{"compound": "Mg8Au2Ga", "space_group": "C2/m", "method": "r²SCAN", "electronic DOS at the Fermi energy [per eV per atom]": 0.30}
{"compound": "Y₂Sr₂Ge₂O", "space_group": "I4/mmm", "method": "r²SCAN", "electronic DOS at the Fermi energy [per eV per atom]": 0.086}
{"compound": "AgLa₆Te₈", "space_group": "R-3", "method": "r2SCAN+rVV10", "electronic DOS at the Fermi energy [per eV per atom]": 0.45}
{"compound": "Ca5Al2", "space_group": "R-3m", "method": "r²SCAN", "electronic DOS at the Fermi energy [per eV per atom]": 0.27}